DFT results

| formula | space group | system | method | remark | result |
|---|---|---|---|---|---|
| As1 Cu4 K1 S4 | P2₁ | Ge on the As site (GeAs) | r²SCAN with HSE06 band edges | further charges may be stable | number of unpaired electrons per defect of charge 0 1; number of unpaired electrons per defect of charge -1 0.00 |
| N2 O1 Zr2 | P1 | N-site vacancy (VN), 1a (0.49, 0.8, 0.52) | r²SCAN with HSE06 band edges | further charges may be stable | triple donor level (2+/3+) above E_v 1.51 eV; triple donor level (2+/3+) below E_c 1.14 eV; double donor level (+/2+) above E_v 2.03 eV; double donor level (+/2+) below E_c 0.62 eV |
| Al1 As2 K3 | P1̄ | H at an interstitial site (Hᵢ), under the most favorable growth conditions for the defect | r²SCAN+rVV10 with HSE06 band edges | further charges may be stable | formation energy (E_F = E_g/2) 0.39 eV |
| cubic YOF | F-43m | (211) surface, ending in half a plane of YOF over YOF | r²SCAN | - | average surface energy of the two slab faces 1.21 J m⁻²; E_SS − E_V (filled surface states) 1.20 eV; energy of the lowest unoccupied surface state below the CBM 1.06 eV; average of the principal surface stresses (mean of both faces, tension positive) 0.6 N/m |
| YbPd | Pm-3m | (110) surface, ending in YbPd over YbPd | r²SCAN | - | μ_loc (topmost Yb atoms) 0.22 μ_B |
| m-hafnium dioxide | - | Sr–Y complex (SrHf–YHf) | PBE0 | the host may rearrange around Sr_Hf–Y_Hf(-1) | transition level (3-/-) above E_v 2.00 eV |
| ordered AlSb₀.₇₅As₀.₂₅ | P4̄3m | (110)-oriented surface, Al-terminated, with 2 Sb beneath, from the bulk band edges | r²SCAN+rVV10 | - | VBM depth below vacuum 5.2 eV |
| C₂H₄NaO₆P | P2/c | - | r²SCAN+rVV10 | - | single-layer electron affinity 0.96 eV; monolayer thickness t (top to bottom atomic plane) 7.83 Å; lattice strain on going from bulk to free-standing monolayer 0.0 %; bulk layer spacing d 7.17 Å; shortest distance between atoms in adjacent layers 1.54 Å |